Calculated properties

the reaction HBr* → Br* + H* on Mo(111) | rev-vdW-DF2 (remark: not checked against measurements) | reaction energy for separately adsorbed reactants and products: -2.49 eV
boron–fluorine bond rupture by water in [B(OH)F<sub>2</sub>–F]⁻(aq), 3 further explicit waters, in pure water, dissociative path | ωB97M-V/C-PCM//B3LYP-D4 (remark: this method missed its lab check; the change with temperature is unreliable; rough, as its top isn't a saddle) | log10 of the pseudo-first-order Eyring rate constant per bond in s⁻¹ at 80 °C in pure water: -2.3 | log10 of the pseudo-first-order Eyring rate constant per bond in s⁻¹ at 160 °C in pure water: -0.7
the gas-phase dissociative ionization e⁻ + ScH → Sc⁺ + H + 2 e⁻ | B2GP-PLYP-D3(BJ)//ωB97X-D3(BJ) (remark: not checked against measurements; a ground state's spin is unsure) | 0 K thermochemical limit for the reaction: 8.59 eV
the gas-phase reaction CH2CHCHO → CH2CH + HCO | r2SCAN-D4//PBE0-D3(BJ) (remark: not checked against measurements) | enthalpy of reaction at 298 K: 382.7 kJ mol⁻¹
amorphous ternary oxide containing indium and zinc in a mole ratio of 2 to 1, O atom (bonded to 2 In and 1 Zn; to 3 In and 1 Zn without the defect; 2.67 Å from the defect) at an O vacancy holding one H (charge -1; as H on metal; the missing O was bonded to 3 In; nearest metals In at 2.0 Å, In at 2.0 Å, In at 2.2 Å, In at 3.3 Å and In at 3.8 Å) | r2SCAN meta-GGA (remark: not checked against measurements; a learned potential made the glass; the structure isn't a minimum in HSE06; it may ionize in a larger cell; metals trap two of the electrons, and in HSE06 such forms are almost never as stable as charge +1; includes a lasting rearrangement of the glass; without the cell's charged background, about 0.2 eV higher per unit of positive charge; with the core hole its sign may differ) | initial-state O 1s core-level shift (CLS) from the mean O binding energy in the defect-free film: -0.51 eV | change in the atom's initial-state O 1s binding energy on introducing the defect: -0.29 eV
Li<sub>2</sub>Ta<sub>3</sub>N<sub>5</sub> in C2/m, #12, r2SCAN-relaxed structure, b < c < a | r2SCAN meta-GGA | mean Fermi velocity v<sub>F</sub>: 6.38 ×10⁵ m/s
a free-standing (111) film of 8 cation layers cut from polar orthorhombic (Pca21) HfO2, polar axis c, with 4 × (O replaced by 2 F) on each face per 45 Å² cell | r2SCAN+rVV10 (remark: not checked against measurements) | ECN of cation layer 1 from the P+ surface: 6.4 | ECN of cation layer 2 from the P+ surface: 6.7 | ECN of cation layer 3 from the P+ surface: 6.7 | ECN of cation layer 4 from the P+ surface: 6.6 | ECN of cation layer 5 from the P+ surface: 6.6 | ECN of cation layer 6 from the P+ surface: 6.7
low-density a-InGaZnO<sub>4</sub> model with ρ = 4.75 g·cm⁻³, O atom (bonded to 4 In; 3.87 Å from the defect) at interstitial H (charge +1; as a hydroxyl; nearest metals In at 2.6 Å, In at 2.6 Å, In at 3.0 Å, Ga at 3.0 Å and Zn at 3.3 Å) | HSE06 on r2SCAN geometries (remark: such values missed their lab check; a learned potential made the glass) | ¹⁷O NMR quadrupolar coupling parameter C_Q: 2.45 MHz
breakup of surface-bound CH<sub>2</sub>CH into surface-bound C<sub>2</sub>H<sub>2</sub> and H fragments on (021)-oriented, Si-terminated C49 TiSi<sub>2</sub> (crystal axes chosen so that a < c < b) | r2SCAN+rVV10//rev-vdW-DF2 (remark: not checked against measurements) | reaction energy for separately adsorbed reactants and products: 0.08 eV
H-covered GaN(0001), reaction Ga(CH3)3(g) + H* → Ga(CH3)2* + CH4(g) (exchange with a surface group; the molecule's C atom bonds to the surface group's H atom, and the rest of the molecule stays on the surface) at a surface Ga atom, H on three top atoms in four, 1.05 nm² cell | r2SCAN+rVV10 (remark: other bonds change too) | zero-point correction to the activation barrier, from the start of the path: -0.08 eV | ZPE(TS) − ZPE(separated reactants): 0.01 eV
OH-terminated α-cristobalite SiO<sub>2</sub>(101) (4.9 single silanols/nm²), etch step (*O)3Si(OH) + HI(g) → (*O)3SiI + H2O(g) (HI replacing OH), 1.63 nm² supercell | r2SCAN+rVV10 | bond distance of the new Si–I bond in the final state: 2.44 angstrom
gas-phase IrHCl fragmenting into IrCl and atomic hydrogen | B2GP-PLYP-D3(BJ)//ωB97X-D3(BJ) (remark: not checked against measurements) | ΔE<sub>diss</sub>(0 K): 2.82 eV
migration of the O atom deeper into Cu at its (111) surface, oxygen at 2.0 atoms per nm², moving from its lowest energy minimum at depths up to 2.15 Å to its lowest at depths of 2.15 to 4.3 Å | BEEF-vdW + harmonic transition-state theory on rescaled rev-vdW-DF2 geometries and vibrations | lg(k/s⁻¹) at 200 °C: 1.5 | lg(k/s⁻¹) at 300 °C: 3.4 | lg(k/s⁻¹) at 400 °C: 4.8
adsorbed Cu monomer on Ir(111) stretched biaxially by 1.5% | transition-state theory on r2SCAN+rVV10 (remark: not checked against measurements; the program warned about an electronic state; only a scale, as the barrier is under 3 kT) | per-path rate constant for hopping in the lowest-barrier direction at 400 °C: 1.2e+11 s⁻¹
(001)-oriented SrRuO<sub>3</sub>/P4mm-PbTiO<sub>3</sub>/SrRuO<sub>3</sub> heterostructure with SrO-terminated electrodes under short-circuit boundary conditions, 9 cation planes thick, ending in TiO2, cubic perovskite SrRuO3 strained to fit the film, abrupt single-domain model, polarity named as it started, at the interface that the polarization points away from | r2SCAN+rVV10 (remark: not checked against measurements; the film lost most of its polarization as it relaxed) | areal number density of film Ti to electrode O contacts: 6.6 per nm² | minimum Ti(film)–O(electrode) interatomic distance d<sub>min</sub>: 1.93 angstrom | mean contact distance between the film's titanium and the electrode's oxygen atoms: 1.93 angstrom | areal number density of film O to electrode Sr contacts: 26.6 per nm² | minimum O(film)–Sr(electrode) interatomic distance d<sub>min</sub>: 2.72 angstrom | mean contact distance between the film's oxygen and the electrode's strontium atoms: 2.72 angstrom
interstitial O in amorphous In-Ga oxide (In:Ga = 1:1), at a site where it rests at charge 0 as a peroxide ion, with O bonded to Ga at 1.90 Å, In at 2.43 Å, and O bonded to In at 2.12 Å, In at 2.14 Å | DD-PBE0 (remark: a learned potential made the glass; not checked against measurements, and a related check on crystals missed; a single hole may be bound too weakly; one site in one model) | effective electron–electron correlation energy U: -0.80 eV